DFT results

| formula | case | theory | remark | result |
|---|---|---|---|---|
| bare Ru(0001) surface | tetrakis(dimethylamido)hafnium adsorbed on a full inhibitor layer of 1-octanethiol (bound by OctSH → C8H17S* + ½ H2; 5.7 per nm²), less one molecule per cell,, supercell area of 1.57 nm² | transition-state theory on optB88-vdW//r2SCAN+rVV10 | not checked against measurements; the reference layer relaxed to a lower form; with estimated vibrations | decadic logarithm of the molecular desorption rate constant in s⁻¹ at 150 °C 10.4; decadic logarithm of the molecular desorption rate constant in s⁻¹ at 250 °C 12.1 |
| bare TiN(100) | reaction 2 PC4H10O3* → PC4H10O2* + PC4H9O3* + HO* at a full inhibitor layer of butylphosphonic acid (bound by BuPO3H2 → PC4H10O3* + ½ H2; 5.6 per nm²), 1.78 nm² cell | r2SCAN+rVV10 | - | P–O separation at the saddle point for the bond that breaks 2.01 Å; minimum possible magnitude of the transition state's imaginary frequency 202 cm^-1; zero-point correction to the energy barrier (ΔZPE‡) -0.07 eV |
| bare W(110) surface | reaction [C5H14NSi]* + Si(OH)(OtBu)3 → OH* + [C5H14NSi]Si(OtBu)3* (Si(OH)(OtBu)3 = tris(tert-butoxy)(hydroxy)silane) at a full inhibitor layer of (dimethylamino)trimethylsilane (bound by SiMe3(NMe2) → SiC5H14N* + ½ H2; 2.0 per nm²), supercell area of 1.48 nm² | rev-vdW-DF2//r2SCAN+rVV10 | not checked against measurements; from a constrained structure, not a true saddle | energy of the transition state with respect to the separated reactants 3.80 eV; transition-state energy relative to the adsorbed state 4.58 eV |
| hydroxylated monoclinic HfO2(-111), with 2.3 terminal OH and 2.3 bridging OH per nm² | reaction O-H* + HfCl4 → O-HfCl3* + HCl at a full inhibitor layer of butanethiol (bound by BuSH + OH* → C4H9S* + H2O; 3.8 per nm²), less one molecule per cell,, 1.31 nm² cell, gas at 10 Pa | transition-state theory on ωB97M-V//r2SCAN+rVV10 | not checked against measurements; from a constrained structure, not a true saddle; with estimated vibrations | Arrhenius parameter Ea for the rate constant from the adsorbed state at 250 °C 0.81 eV; log10 of the first-order rate constant for reaction of the adsorbed species, in s⁻¹, at 250 °C 5.3; log10 of the reverse rate constant in s⁻¹ at 250 °C 12.4; decadic logarithm of the reaction probability per incident molecule at 250 °C 0.0 |
| a-SiO2 with an OH site density of 4.1 sites/nm² | reaction O-H* + Ru(EtCp)2 → O-Ru(EtCp)* + EtCpH (Ru(EtCp)2 = bis(ethylcyclopentadienyl)ruthenium) at a full inhibitor layer of (dimethylamino)dimethyl(3,3,3-trifluoropropyl)silane (bound by SiMe2(C2H4CF3)(NMe2) + H* → SiC5H10F3* + C2H7N; 2.1 per nm²), 1.45 nm² slab cell, gas phase at 10 Pa | transition-state theory on optB88-vdW//r2SCAN+rVV10 | not checked against measurements; one patch of a glass that a learned potential made; the separated products may be too high; the slab has a lower form; with estimated vibrations | Arrhenius activation energy for desorption of the gaseous product at 250 °C 0.98 eV; log10 k in s⁻¹ for the product desorption step at 250 °C 11.1 |
| bare Cu(111) | reaction [C4H9S]* + Ta(NtBu)(NMe2)3 → NMe2* + [C4H9S]Ta(NtBu)(NMe2)2 (Ta(NtBu)(NMe2)3 = (tert-butylimido)tris(dimethylamido)tantalum) at a full inhibitor layer of butanethiol (bound by BuSH → C4H9S* + ½ H2; 6.1 per nm²), 1.48 nm² cell | optB88-vdW//r2SCAN+rVV10 | not checked against measurements; a surface atom is drawn up, over an unknown barrier; an inhibitor lifts off the surface, over an unknown barrier; from a constrained structure, not a true saddle | energy of the transition state with respect to the separated reactants 1.89 eV; transition-state energy relative to the adsorbed state 2.71 eV |